Simulation summary

r2SCAN with spin–orbit coupling predicts that Li3GaAl2O6 (C2/m) has a valence-band spin splitting of 0.00 meV, a coefficient α of the SOC-induced valence-band spin splitting of 0.00 eV Å, a conduction-band spin splitting of 0.00 meV and a conduction-band spin-splitting coefficient α of 0.00 eV Å.
r2SCAN meta-GGA gives Zr10MoBi5 (I422) a volume-normalized absorption cross section of a small nanosphere in water (400–700 nm) of 15 μm²/μm³ and a volume-normalized absorption cross section of a small nanosphere in water (700–1350 nm) of 5.4 μm²/μm³.
HSE06 hybrid DFT gives orthorhombic Cs2CaCl3F (Immm, no. 71) a calculated minimum direct band gap of 6.80 eV and a bandgap calculated with spin–orbit coupling (SOC) of 6.77 eV.
r2SCAN+rVV10 predicts that LuPS4 (P-1) has a per-atom electron population of the occupied Lu(5d) states of 1.8, a per-atom electron population of the occupied Lu(4f) states of 14, an occupied Lu 4f band centre relative to the VBM of -3.98 eV, a per-atom electron population of the occupied P(3p) states of 2.8, a per-atom electron population of the occupied S(3p) states of 4.5 and an occupied S 3p band centre relative to the VBM of -2.33 eV.
r2SCAN meta-GGA predicts that Na4PaPu3S8 (R-3m) has a per-atom electron population of the occupied Pa(6d) states of 2.3, a per-atom electron population of the occupied Pa(5f) states of 1.8, a centroid of the occupied Pa 5f PDOS (E_F = 0) of -1.58 eV, a per-atom electron population of the occupied Pu(6d) states of 1.9, a per-atom electron population of the occupied Pu(5f) states of 5.4 and a centroid of the occupied Pu 5f PDOS (E_F = 0) of -0.99 eV.
r2SCAN meta-GGA predicts that monoclinic K2HgPdF6 (P21/c, no. 14) has an average atomic basin volume of potassium from Bader analysis of 19.7 Å3, an average atomic basin volume of mercury from Bader analysis of 20.2 Å3, an average atomic basin volume of palladium from Bader analysis of 21.3 Å3 and an average atomic basin volume of fluorine from Bader analysis of 15.5 Å3.
r2SCAN meta-GGA predicts that monoclinic Pd8Ga2Se (C2/m, no. 12) has a shear elastic modulus of 30.3 GPa, an E of 85.0 GPa, a Poisson's ratio of 0.40, a crystallographic density D_x of 10.5 g/cc, a bulk modulus −V(∂P/∂V) of 145 GPa and a universal anisotropy factor A_U of 0.97.
r2SCAN meta-GGA predicts that tetragonal TiGaAl (I41/amd, no. 141) has a shear elastic modulus of 82.9 GPa, an E of 201 GPa, a Poisson's ratio of 0.21, a crystallographic density D_x of 5.14 g/cc, a bulk modulus −V(∂P/∂V) of 117 GPa and a universal anisotropy factor A_U of 0.08.
r2SCAN+U gives tetragonal AgCuPO4 (I-4, no. 82) a hull distance of 36 meV atom⁻¹ and a crystallographic density D_x of 4.88 g/cc.
r2SCAN+U gives orthorhombic RbPuVF6 (Imma, no. 74) an average net Bader charge per Rb atom of 0.92 e, an average net Bader charge per Pu atom of 2.33 e, an average net Bader charge per V atom of 1.61 e and an average net Bader charge per F atom of -0.81 e.
r2SCAN meta-GGA predicts that LiPd6Pt (Fm-3m) has an interband contribution to ε_2 at 0.5 eV of 156, an interband contribution to ε_2 at 0.75 eV of 71, an interband contribution to ε_2 at 1 eV of 48, an interband contribution to ε_2 at 1.25 eV of 38, an interband contribution to ε_2 at 1.5 eV of 22 and an interband contribution to ε_2 at 2 eV of 12.
r2SCAN meta-GGA gives tetragonal TmNi2Si2 (I4/mmm, no. 139) a dip position in the reflection spectrum of 480 nm and a minimum reflectance of the dip of 36 %.